- SnAlKS$_{4}$ [No. 82]: r²SCAN+rVV10 ⟨q$_{Bader}$⟩(K) 0.83 e, ⟨q$_{Bader}$⟩(Al) 2.33 e, ⟨q$_{Bader}$⟩(Sn) 1.62 e, ⟨q$_{Bader}$⟩(S) -1.19 e
- 6H-perovskite Ir$_{2}$TiBa$_{3}$O$_{9}$: r²SCAN Ti–O nearest-neighbor distance 1.97 Å, Ir–O nearest-neighbor distance 2.01 Å, Ba–O nearest-neighbor distance 2.86 Å
- AgTl$_{2}$ICl$_{6}$ [No. 12]: r²SCAN+rVV10 enthalpy of formation -0.74 eV atom⁻¹
- Ir$_{3}$Rh$_{2}$La$_{2}$B$_{4}$ [No. 69]: r²SCAN C$_{abs}$/V of a small sphere in water (400–700 nm) 14 μm²/μm³, C$_{abs}$/V of a small sphere in water (700–1350 nm) 4.3 μm²/μm³